PBEsol on HSE06 geometries predicts that Mn at the Zn position (MnZn) in zincite (ZnO) (charge +1, spin 2, about Cs symmetry, nucleus: Zn with 4 O at 1.95 to 2.02 Å, 3.26 Å from the atom with the most spin, mean of 2 alike) (remark: the isotropic part lacks core polarization) has an a_iso(⁶⁷Zn) of 3.18 MHz and an axial hyperfine parameter b(⁶⁷Zn) (where A∥ = a + 2b) of 0.25 MHz.
DD-PBE0 on HSE06 geometries predicts that S at the O position (SO) in monoclinic InGaZnO4 (indium gallium zinc oxide) (space group P2/m) (Ga and Zn ordered in rows, charge +3, spin 1/2, on the O site with 3 In and 1 Zn at a mean 2.12 Å, about C1 symmetry, nucleus: Zn with 3 O at 1.85 to 1.99 Å and 1 S at 2.37 Å, 2.37 Å from the atom with the most spin) (remark: this charge is never the stable one; the isotropic part lacks core polarization) has an a_iso(⁶⁷Zn) of -3.10 MHz and an axial hyperfine parameter b(⁶⁷Zn) (where A∥ = a + 2b) of 3.11 MHz.
r²SCAN on HSE06 geometries gives the Sb–Zn complex (SbSi–ZnSi) in diamond cubic Si (space group Fd-3m) (charge 0, spin 1/2, about Cs symmetry, nucleus: Zn with 3 Si at 2.32 to 2.40 Å and 1 Sb at 2.57 Å, part of the defect, 2.39 Å from the atom with the most spin) (remark: probably depends on the cell's size; the isotropic part lacks core polarization) an a_iso(⁶⁷Zn) of -13.3 MHz and an axial hyperfine parameter b(⁶⁷Zn) (where A∥ = a + 2b) of 8.99 MHz.